optB88-vdW gives Ge on the Mo site (GeMo) in 2H-MoSe2 (1 in 8) (remark: doubtful: it includes the strain energy of another functional's geometry) an energy of substitution of 4.20 eV.
r²SCAN predicts that a neutral vacant Pd site (VPd) in monoclinic intermetallic SrPd2Zn (C2/m) (36-atom cell) has an average outward breathing displacement of the defect's nearest neighbours of 0.020 Å and a maximum host-atom displacement of 0.121 Å.
PBEsol predicts that Cu substituting for Co in Co2NiGa3 (P4/mmm) (1 in 8) has an electronic density of states near the Fermi level (within about 0.4 eV) of 0.564 states/eV per atom.
r²SCAN gives the (0001) surface of Ti2Pt3Zn2 (R-3m) (13.2 Å film) a surface energy γ of 0.96 J/m2.
vdW-DF-cx predicts that SrVZnF6 (P312) (remark: doubtful: it includes the strain energy of another functional's geometry) has an enthalpy of formation of -3.07 eV per atom.
HSE06 predicts that Sb on the Cd site (SbCd) (site 5 of 5) in triclinic Zn5Cd5S8Te2 (P1) (1 in 10) has a computed energy of the lowest unoccupied state relative to the highest occupied state of 0.954 eV, a M_tot per cell of 1 Bohr magnetons and a highest spin moment of any atom of 0.316 Bohr magnetons.
r²SCAN gives Si substituting for Al in Cs2LiAlCl6 (Fm-3m) (1 in 4) a M_tot per cell of 0.998 Bohr magnetons and a highest spin moment of any atom of 0.319 Bohr magnetons.
HSE06 predicts that the tetragonal intermetallic Ag3Cu2(101) surface (P4/mmm) (11.1 Å film) has a work function of 4.13 eV.